adlayer of cod on Al/Cu-terminated η2-CuAl(001) (axes b < c < a), 1.48 nm² cell, cod: 1,5-cyclooctadiene / optB88-vdW//rev-vdW-DF2 (remark: not checked against measurements) / average adsorption energy per adsorbate at a coverage of 0.7 nm⁻² (negative if bound) -1.54 eV / average adsorption energy per adsorbate at a coverage of 1.4 nm⁻² (negative if bound) -1.56 eV / average adsorption energy per adsorbate at a coverage of 2.0 nm⁻² (negative if bound) -1.55 eV / average adsorption energy per adsorbate at a coverage of 2.7 nm⁻² (negative if bound) -1.45 eV
an adlayer of vtms on Al/Cu-terminated θ-CuAl2(101), 1.41 nm² cell, vtms: vinyltrimethylsilane, SiC5H12 / r²SCAN+rVV10//rev-vdW-DF2 (remark: not checked against measurements) / average adsorption energy per adsorbate at a coverage of 0.7 nm⁻² (negative if bound) -1.03 eV / average adsorption energy per adsorbate at a coverage of 1.4 nm⁻² (negative if bound) -1.03 eV / average adsorption energy per adsorbate at a coverage of 2.1 nm⁻² (negative if bound) -1.06 eV / average adsorption energy per adsorbate at a coverage of 2.8 nm⁻² (negative if bound) -1.03 eV
AlCl/RuAl(110), Al/Ru-terminated surface, supercell area of 1.01 nm² / optB88-vdW//rev-vdW-DF2 (remark: not checked against measurements; lies above a mixture of thinner and denser layers in rev-vdW-DF2) / average adsorption energy per adsorbate at a coverage of 2.0 nm⁻² (negative if bound) -3.11 eV / average adsorption energy per adsorbate at a coverage of 3.9 nm⁻² (negative if bound) -3.20 eV / average adsorption energy per adsorbate at a coverage of 5.9 nm⁻² (negative if bound) -3.29 eV
adlayer of iPr-dad on Al-terminated NiAl(100), 1.49 nm² cell, iPr-dad: 1,4-diisopropyl-1,4-diazabutadiene / RPBE//rev-vdW-DF2 (remark: not checked against measurements) / average adsorption energy per adsorbate at a coverage of 0.7 nm⁻² (negative if bound) -2.08 eV / average adsorption energy per adsorbate at a coverage of 1.3 nm⁻² (negative if bound) -1.93 eV / average adsorption energy per adsorbate at a coverage of 2.0 nm⁻² (negative if bound) -1.16 eV
C2H4 adlayer on the Ir(100) surface, supercell area of 1.19 nm² / rev-vdW-DF2 / average adsorption energy per adsorbate at a coverage of 5.9 nm⁻² (negative if bound) -1.41 eV / average adsorption energy per adsorbate at a coverage of 6.7 nm⁻² (negative if bound) -1.33 eV
CH3 adlayer on the Rh(100) surface, supercell area of 1.16 nm² / optB88-vdW//rev-vdW-DF2 / average adsorption energy per adsorbate at a coverage of 0.9 nm⁻² (negative if bound) -2.13 eV / average adsorption energy per adsorbate at a coverage of 3.4 nm⁻² (negative if bound) -2.12 eV / average adsorption energy per adsorbate at a coverage of 5.2 nm⁻² (negative if bound) -2.10 eV / average adsorption energy per adsorbate at a coverage of 6.9 nm⁻² (negative if bound) -2.14 eV / average adsorption energy per adsorbate at a coverage of 8.6 nm⁻² (negative if bound) -2.01 eV / average adsorption energy per adsorbate at a coverage of 10.3 nm⁻² (negative if bound) -1.83 eV